At the PBEsol ΔSCF on r2SCAN+rVV10 geometries level, a surface Si atom (bonded to 3 O, and to O of the adsorbate; 2.0 Å below the adsorbate-free surface's top heavy atom) beside reacted HCOOH (turned into C2H5O2 (with CH3 from the slab, on Si)) on amorphous SiO2 bearing 4.1 silicon-bound CH3 groups per square nanometer (adsorbed at an areal density of 0.69/nm²) (remark: its lab check passed, but had no case like this; one small patch, and a learned potential made the glass; other products may be lower) shows a Si 2p3/2 BE (vs. E_vac of the adsorbate-free surface, one-point calibration to experiment) of 107.75 eV and a Si 2p3/2 BE shift from the substrate signal of -0.09 eV.

According to HSE06 ΔSCF on r2SCAN+rVV10 geometries, a surface Si atom (bonded to H and 3 Si; 0.3 Å below the adsorbate-free surface's top heavy atom) beside reacted HF (split into F (on Si) and H (on Si)) on clean Si(100)-p(2×2) surface with asymmetric dimers (adsorbed at an areal density of 0.85/nm²) (remark: other products may be lower) has a Si 2p3/2 BE (vs. E_vac of the adsorbate-free surface, one-point calibration to experiment) of 104.36 eV and a Si 2p3/2 BE shift from the substrate signal of 0.06 eV.